Computed values

crystal	space group	method	remark	net magnetic moment μ [Bohr magnetons per atom]
CsAgCdH4	F-43m	r2SCAN	-	0.00
Au₂Si₂Y	#139	r2SCAN	-	0.00
AgCsSe₃Zr	#63	r2SCAN	-	0.00
GeNa₂Pd₄Sb	#31	r2SCAN	-	0.00
BiAuSCl2	Cmcm	r2SCAN+rVV10	-	0.00
BrCl₂Te₆	#8	HSE06+D3	-	0.00
Be₂Ca₃Ni₂P₄	#164	r2SCAN	-	0.00
Co₆H	#12	r2SCAN	-	1.55
CdO₄TlV	#9	LDA	-	0.00
BHf₂Ir₆	#123	r2SCAN	-	0.00
Ti3Nb6Se	Cmcm	r2SCAN	-	0.00
Ba₃C₄N₂Ni	#11	PBE	-	0.00
SrNpO4	R-3m	PBE	-	0.17
AcNaO₄V	#129	r2SCAN	-	0.00
B₂OsTa₂	#127	r2SCAN	-	0.00
Cl₄Te₄Zr₃	#156	r2SCAN+D4	-	0.00
Cs₄I₁₂Sn₃	#229	r2SCAN+rVV10	-	0.00
CaCoN	#131	PBE	-	0.00
Cl₆NaTa	#149	r2SCAN	-	0.00
CaFeO₅V	#55	r2SCAN	-	0.00
AcCoO₃	#74	r2SCAN+U	-	0.40
F₄O₂V₃	#92	r2SCAN+rVV10	-	0.78
CuLa₂O₆Ti	#11	r2SCAN	-	0.00
AgSe₆Si₂Ta	#163	r2SCAN+rVV10	-	0.00
Fe₂Na₃O₄	#20	r2SCAN	-	0.11
Fe2VBr6	P2/m	r2SCAN+rVV10	the magnetic order is undecided	1.22
BrF₂Na	#122	r2SCAN	-	0.00
CaO₆Sr₃Ti	#167	r2SCAN	-	0.00
MgPS₄Tl	#82	r2SCAN+rVV10	-	0.00
CoGa₃Hf₃Ni₂	#189	r2SCAN	the magnetic order is undecided	0.00
Al₂O₄Ra	#82	r2SCAN	-	0.00
K2Yb2Sb2F	I4/mmm	r2SCAN	-	0.00